compound, space group, theory, n∞, optical dielectric constant, refractive index at a wavelength of 589 nm, static electronic birefringence, optical anisotropy Δn (589 nm), direct-transition absorption onset at α = 1 × 10⁴ cm⁻¹ [eV]
K3NaAg2As2, "Pm, No. 6", r²SCAN+rVV10 shifted to the HSE06 gap, 2.69, 7.24, 3.67, 0.502, 1.463, 1.98